Simulation summary

clean InP(110), reaction H2O(g) → OH* + H* (dissociative adsorption; OH goes to the In atom and H to the P atom) at two top atoms that face each other across a trough (bare In and bare P), 1.47 nm² cell by r2SCAN+rVV10 → post-reaction bond distance R(O-In) of the newly formed bond 2.06 Å, post-reaction bond distance R(H-P) of the newly formed bond 1.42 Å